Computed values

PBEsol+U run on strontium orthotitanate (Sr2TiO4) (space group Immm, #71), neutral Ti vacancy defect (v(Ti)), 35-atom supercell at -0.75% (100) epitaxial strain finished: net magnetic moment of the simulation cell (spin only) = 4 μ_B, largest single-site spin moment (m_max) = 0.639 μ_B
LDA run on Sb2STe2 (space group R3m), sheet, 1 layer (remark: doubtful: it includes the strain energy of another functional's geometry) finished: formation enthalpy = -0.10 eV per atom